Computed values

| crystal | space group | system | method | remark | result | expt. |
|---|---|---|---|---|---|---|
| δ-Al3Ni2 | P-3m1 | - | PW91 | - | electronic DOS in a window of about ±0.2 eV centered on the Fermi energy 0.265 states/eV per atom | - |
| C3Ta2Zr | P-3m1, #164 | +1.6% uniaxial deformation along [0001] | DFT (r2SCAN) | - | electronic DOS in a window of about ±0.2 eV centered on the Fermi energy 0.280 states/eV per atom; E_strain 4.133 meV/atom; uniaxial tensile stress (negative in compression) 7.269 GPa | - |
| CuInLiS3 | Imm2, #44 | - | LAK | - | electronic DOS in a window of about ±0.2 eV centered on the Fermi energy 0.375 states/eV per atom | - |
| CInSnTa | P3m1, #156 | at p = 0.5 GPa | DFT (r2SCAN) | - | electronic DOS in a window of about ±0.2 eV centered on the Fermi energy 0.412 states/eV per atom; mean Fermi speed 3.859 10⁵ m/s | - |
| PbCaNb2O6 | P4/mmm | - | DFT (PBE) | - | electronic DOS in a window of about ±0.2 eV centered on the Fermi energy 0.316 states/eV per atom | - |
| Ru2Se3Te | P3m1, #156 | - | DFT (PBE) | - | electronic DOS in a window of about ±0.2 eV centered on the Fermi energy 0.779 states/eV per atom | - |
| GePd2Si | P2_1, #4 | -3% uniaxial deformation along [010] | DFT (PBEsol) | doubtful: it relaxed to a cell whose proportions differ from the given one's by over 8% | electronic DOS in a window of about ±0.2 eV centered on the Fermi energy 0.302 states/eV per atom; E_strain 6.200 meV/atom; uniaxial tensile stress (negative in compression) -4.553 GPa | - |
| ZrNbC2 | P4/mmm | - | DFT (PBE) | - | electronic DOS in a window of about ±0.2 eV centered on the Fermi energy 0.318 states/eV per atom; mean Fermi speed 6.609 10⁵ m/s; Voigt–Reuss–Hill shear modulus 190.3 GPa; modulus of elasticity (Hill average) 458.9 GPa; stiffness matrix element C11 494.8 GPa; stiffness matrix element C12 166.7 GPa | Zr0.5Nb0.5C (alloy, Fm-3m): Young's modulus = 451 GPa (before irradiation) |
| S4Se4Sn3W | - | freestanding sheet, using the Mo3WS4Se4 cell parameters | DFT (PBE) | - | electronic DOS in a window of about ±0.2 eV centered on the Fermi energy 0.516 states/eV per atom | - |
| Co2NiGe6 | P-3m1 | on the lattice of Co2NiSi6 | DFT (PBEsol) | - | electronic DOS in a window of about ±0.2 eV centered on the Fermi energy 0.230 states/eV per atom | - |
| AuPb2Sn2 | Ccc2, #37 | +1% isotropic strain within the (001) plane | DFT (r2SCAN) | - | electronic DOS in a window of about ±0.2 eV centered on the Fermi energy 0.517 states/eV per atom; E_strain 0.540 meV/atom; average in-plane stress (tensile positive) 0.394 GPa | - |
| CSi7 | Amm2, #38 | -1.2% isotropic strain within the (001) plane | DFT (PBE) | - | electronic DOS in a window of about ±0.2 eV centered on the Fermi energy 0.084 states/eV per atom; E_strain 2.959 meV/atom; average in-plane stress (tensile positive) -2.254 GPa | - |